Calculated properties

Ir(CH2CHCHCH2)Cp adsorbed on Ir(211) precovered with 1.6 (Cp) per nm², in-plane cell area 1.82 nm²
functional: rev-vdW-DF2
shortest adsorbate-surface Ir-Ir bond length: 2.64 Å
shortest C-Ir distance (adsorbate C, surface Ir): 2.11 Å
longest intra-adsorbate C-C bond length: 1.49 Å
maximum Ir-C bond length within the adsorbate: 2.31 Å